Computed values

Task: estimate the revTPSS result for RaMnTeO6 in P312.
Answer: largest spin moment on one atom 2.738 μB

Task: estimate the r2SCAN result for a (110)-oriented MoRu2Ni2 surface in I4mm (5.5 Å thick).
Answer: mean distance to the nearest neighbour 2.496 Å, distance between the film's outermost nuclei 3.853 Å and shortest distance between two atoms 2.446 Å

Q: What does PET-MAD-S 1.6 (machine-learned potential) give for the S_Se defect (site 4 of 10) in Nb3Se5 in P1 (1/30 substitution)?
A: The substitution energy is -0.43 eV.

Q: What does r²SCAN+SOC give for Rh substituting for Pt in Pt2Sn3 in P63/mmc (8.33% Rh) (remark: doubtful)?
A: The density of states within about 0.4 eV of the Fermi level is 0.285 states/eV per atom.